DFT results

Calculations on a freestanding (112)-oriented tetragonal Hf0.5Zr0.5O2 (P42/nmc) thin film with a thickness of 8 cation layers (indices in the a, b, c = 3.6, 3.6, 5.2 Å setting, Hf/Zr alternating plane by plane, after adsorption of 3 HF per side per 37 Å² cell) with r2SCAN+rVV10 (remark: not checked against measurements; it may have no barrier to the lower form; only metastable) yield an effective coordination number in cation layer 1 (counted from the surface, mean of both faces) of 6.5, an effective coordination number in cation layer 2 (counted from the surface, mean of both faces) of 5.9, an effective coordination number in cation layer 3 (counted from the surface, mean of both faces) of 6.5 and an effective coordination number in cation layer 4 (counted from the surface, mean of both faces) of 6.4.
Calculations on a free-standing (001) slab of monoclinic (P21/c) HfO2 with 8 cation layers (in-plane lattice constants optimized, areas taken before relaxation, unpassivated) with r2SCAN+rVV10 (remark: not checked against measurements) yield an effective coordination number in cation layer 1 (counted from the surface, mean of both faces) of 4.9, an effective coordination number in cation layer 2 (counted from the surface, mean of both faces) of 6.3, an effective coordination number in cation layer 3 (counted from the surface, mean of both faces) of 6.5 and an effective coordination number in cation layer 4 (counted from the surface, mean of both faces) of 6.6.
With r2SCAN+rVV10, we obtain for a substrate-free ZrO2 film with a thickness of 8 cation layers, cut parallel to the (101) plane of the polar Pca21 crystal (polarization along c, NH substituted for O on both surfaces, 1 per surface per 37 Å² cell) (remark: not checked against measurements; it may have no barrier to the lower form; only metastable) an effective coordination number in cation layer 1 (counted from the polarization's positive face) of 5.2, an effective coordination number in cation layer 2 (counted from the polarization's positive face) of 6.7, an effective coordination number in cation layer 3 (counted from the polarization's positive face) of 6.6, an effective coordination number in cation layer 4 (counted from the polarization's positive face) of 6.6, an effective coordination number in cation layer 5 (counted from the polarization's positive face) of 6.4 and an effective coordination number in cation layer 6 (counted from the polarization's positive face) of 6.4.
With r2SCAN+rVV10, we obtain for a free-standing (101) film of 4 cation layers cut from anatase (I41/amd) TiO2 (bare) (remark: not checked against measurements) an effective coordination number in cation layer 1 (counted from the surface, mean of both faces) of 5.1 and an effective coordination number in cation layer 2 (counted from the surface, mean of both faces) of 5.9.